{"formula": "Pb4SiO4Br4", "sg": "#14", "xc": "r2SCAN+rVV10", "net magnetic moment μ [μB/atom]": 0.0}
{"formula": "LuZrNi2H6", "sg": "Amm2", "xc": "r²SCAN", "net magnetic moment μ [μB/atom]": 0.0}
{"formula": "HfCaN2", "sg": "#166", "xc": "r2SCAN+rVV10", "net magnetic moment μ [μB/atom]": 0.0}
{"formula": "CsRhF4", "sg": "P4/mbm", "xc": "r2SCAN+rVV10", "net magnetic moment μ [μB/atom]": 0.0}
{"formula": "Sn4Pd5Mn4", "sg": "#115", "xc": "r²SCAN", "remark": "the magnetic order is undecided", "net magnetic moment μ [μB/atom]": 1.3}
{"formula": "Pt2LaSi", "sg": "#141", "xc": "r²SCAN", "net magnetic moment μ [μB/atom]": 0.0}
{"formula": "RhLa2I2", "sg": "#164", "xc": "vdW-DF-cx", "net magnetic moment μ [μB/atom]": 0.0}
{"formula": "Os2Ni3O8", "sg": "#1", "xc": "r2SCAN+U", "net magnetic moment μ [μB/atom]": 0.2}
{"formula": "AlGaLi2O4", "sg": "#20", "xc": "r²SCAN", "net magnetic moment μ [μB/atom]": 0.0}
{"formula": "defect stannite In2ZnSe4", "xc": "r²SCAN", "net magnetic moment μ [μB/atom]": 0.0}
{"formula": "Ca2V3O7", "sg": "P1", "xc": "r2SCAN+U", "net magnetic moment μ [μB/atom]": 0.4}
{"formula": "YInCl4", "sg": "P2/c", "xc": "r2SCAN+rVV10", "net magnetic moment μ [μB/atom]": 0.0}